Calculated properties

With HSE06@PBE, we obtain for CaIrO3-type gallia (#63) a calculated minimum direct energy gap of 3.082 eV. Experiment gives Ga2O3 (β, C2/m) a smallest direct gap of 4.9 eV (ARPES).

Calculations on PbCaTi2O6 (#123) (lattice fixed to that of PbCaZr2O6) with HSE06 yield a calculated minimum direct energy gap of 2.889 eV.

With LDA, we obtain for Ge2SbBiTe5 (P3m1) a calculated minimum direct energy gap of 0.198 eV.

With AM05, we obtain for PbAl2TiO6 (#121) (external pressure of 20 GPa) a calculated minimum direct energy gap of 1.272 eV.

Calculations on Pb3Hg2ZnTe6 (#156) with PBE yield a calculated minimum direct energy gap of 0.326 eV.

With r2SCAN, we obtain for SnGeSi6 (P-42m) (at 1.5 GPa) a calculated minimum direct energy gap of 0.269 eV.

Calculations on a 2D form of In3AlGa2Se6 (under an in-plane biaxial strain of +1.2%) with HSE06@PBE yield a calculated minimum direct energy gap of 2.427 eV.

With PBE, we obtain for InAlN2 (Cm) (+3.6% uniaxial strain along [010], other dimensions held) a calculated minimum direct energy gap of 0.963 eV. In the lab, Al0.5In0.5N (alloy, wurtzite, P63mc) shows an optical gap of 2.56 eV (film, sputtered on sapphire, degenerate n-type 10^20-10^21 cm-3, Burstein-Moss shifted).

Calculations on ZrGeO4 (I41/a) (+1.5% uniaxial strain along [001]) with HSE06@PBE yield a calculated minimum direct energy gap of 6.147 eV.

Calculations on HfZrTi2O8 (#6) ([100], [010] shear strain component = +1.5%) with PBE yield a calculated minimum direct energy gap of 3.443 eV.

With HSE06@PBE, we obtain for Pb2HfGeN4 (#8) (uniaxially strained by +1% along [100]) a calculated minimum direct energy gap of 3.087 eV.

Calculations on SiSn (#15) with TASK yield a calculated minimum direct energy gap of 0.970 eV.

With HSE06@PBE, we obtain for W4STe7 (Cm) a calculated minimum direct energy gap of 1.181 eV.

Calculations on Sc2InN3 (#164) (+2.4% biaxial strain in (0001), no Poisson relaxation) with r2SCAN yield a calculated minimum direct energy gap of 2.611 eV.

Calculations on In4GaP5 (#8) (-3% isotropic strain within the (010) plane) with LDA yield a calculated minimum direct energy gap of 0.759 eV. As measured, unstrained Ga0.2In0.8P (alloy, F-43m) has a band gap of 1.54 eV (single crystal, 300 K, direct, absorption).

Calculations on MgZnCl4 (#65) with B3LYP yield a calculated minimum direct energy gap of 5.057 eV.